Simulation summary

Crystal & Space group & Method & Result \\
\hline
CaO3 & Aea2 & r²SCAN & elastic stiffness C11 97.2 GPa; elastic stiffness C12 82.2 GPa; elastic stiffness C13 54.8 GPa; elastic stiffness C22 128 GPa; elastic stiffness C23 67.5 GPa; elastic stiffness C33 114 GPa \\
monoclinic In2S2Se2Zn & #5 & r2SCAN+rVV10 and r2SCAN & elastic stiffness C11 90.2 GPa; elastic stiffness C12 33.0 GPa; elastic stiffness C13 11.9 GPa; elastic stiffness C22 55.9 GPa; elastic stiffness C23 29.4 GPa; elastic stiffness C33 69.2 GPa \\
monoclinic Zn(IO3)2 (zinc iodate) & #4 & r²SCAN & elastic stiffness C11 95.9 GPa; elastic stiffness C12 24.2 GPa; elastic stiffness C13 38.3 GPa; elastic stiffness C22 28.6 GPa; elastic stiffness C23 31.8 GPa; elastic stiffness C33 94.6 GPa \\
monoclinic F2O2Se2 & #5 & r2SCAN+rVV10 and r2SCAN & elastic stiffness C11 38.5 GPa; elastic stiffness C12 3.0 GPa; elastic stiffness C13 6.6 GPa; elastic stiffness C22 52.3 GPa; elastic stiffness C23 5.5 GPa; elastic stiffness C33 33.1 GPa \\
monoclinic Co2O7PV & #8 & r2SCAN+U and HSE06 & elastic stiffness C44 67.6 GPa; elastic stiffness C55 46.5 GPa; elastic stiffness C66 35.8 GPa; elastic stiffness C15 18.6 GPa; elastic stiffness C25 14.8 GPa; elastic stiffness C35 8.1 GPa \\
cubic Be3Cd4O12SeSi3 & #218 & r²SCAN & elastic stiffness C11 171 GPa; elastic stiffness C12 98.7 GPa; elastic stiffness C44 49.9 GPa \\
orthorhombic C3H10Mn2N2Se2 & #36 & r2SCAN+rVV10 and HSE06 & elastic stiffness C44 5.8 GPa; elastic stiffness C55 6.9 GPa; elastic stiffness C66 6.0 GPa \\
cubic Be3Ge3Mn4O12S & #218 & r2SCAN+U and HSE06 & elastic stiffness C11 153 GPa; elastic stiffness C12 91.1 GPa; elastic stiffness C44 48.0 GPa \\
monoclinic MoO2Br2 (molybdenum dibromide dioxide) & #9 & r2SCAN+rVV10 and r2SCAN & elastic stiffness C44 21.8 GPa; elastic stiffness C55 13.5 GPa; elastic stiffness C66 10.9 GPa; elastic stiffness C15 -0.4 GPa; elastic stiffness C25 -9.0 GPa; elastic stiffness C35 -10.6 GPa \\
cubic ordered Hg0.25Cd0.75Te & #215 & r2SCAN+rVV10 and r2SCAN & elastic stiffness C11 53.3 GPa; elastic stiffness C12 37.8 GPa; elastic stiffness C44 19.4 GPa \\
orthorhombic barium copper oxide (Ba2Cu2O5) & #33 & r²SCAN & elastic stiffness C11 46.6 GPa; elastic stiffness C12 22.8 GPa; elastic stiffness C13 49.6 GPa; elastic stiffness C22 65.6 GPa; elastic stiffness C23 43.4 GPa; elastic stiffness C33 126 GPa \\
tetragonal silver indium telluride (AgIn5Te8) & #111 & r2SCAN+rVV10 and r2SCAN & elastic stiffness C11 42.3 GPa; elastic stiffness C12 27.3 GPa; elastic stiffness C13 22.0 GPa; elastic stiffness C33 38.9 GPa; elastic stiffness C44 18.5 GPa; elastic stiffness C66 24.3 GPa \\